First-principles data

HfSb in P213, (100) face, HfSb termination above HfSb; DFT (r2SCAN); displacement of surface antimony atoms away from the middle of the slab: 0.33 Å; displacement of surface hafnium atoms away from the middle of the slab: -0.24 Å
NH4In(HPO3)2 in P63mc, (10-10) face, O termination above HP (out of NH2InP), 2 O, 2 H, NHIn (out of NH2InP), O, 2 O, H and H2P2, from the bulk band edges; hybrid DFT (HSE06); VBM depth below vacuum: 9.52 eV
MgGa2GeN4 in I-42m, C on N's site, in the growth that favours it most; r2SCAN with HSE06 band edges; formation energy at the VBM for charge state +1: 2.34 eV; formation energy at the VBM for charge state 0: 2.55 eV; formation energy at the VBM for charge state -1: 4.36 eV
Bi1.933B0.067Te3 in R-3m, random alloy; r2SCAN+rVV10 (remark: The cell didn't keep the structure that is given, since its atoms moved up to 1.2 Å from their sites, so its values are those of a distorted form); atomic volume: 34.9 Å3/atom
YAg3P2S8 in C2/c, (110) face, AgS termination above Ag and S; DFT (r2SCAN); displacement of surface sulfur atoms away from the middle of the slab: 0.04 Å; displacement of surface silver atoms away from the middle of the slab: -0.78 Å
PdP2 in C2/c, excess electron self-trapped as a small polaron; DFT (r2SCAN) (remark: no self-trapped carrier was found); polaron self-trapping energy: 0.00 eV
VIrGe in F-43m, (110) face, VIrGe termination above VIrGe, from the bulk band edges; hybrid DFT (HSE06); E_vac − E_CBM: 3.52 eV
Mn4Al11 in P-1, dilute Ta solute; DFT (r2SCAN) (remark: it replaces Mn); enthalpy of solution at saturation: 1.23 eV; ΔV on adding the solute: 16.4 Å³ per solute atom